Formula, Space group, Case, Method, Result
IrB2 (iridium diboride), Pmmn, dilute Hf solute, DFT-r2SCAN, dilute heat of solution of Hf -1.28 eV; solution enthalpy ΔH_sol of Hf at the solid solubility limit 1.93 eV; misfit volume of Hf 3.8 Å3
La17BiSc6O36, P1, -, DFT-HSE06, cell volume per atom 16.4 Å³/atom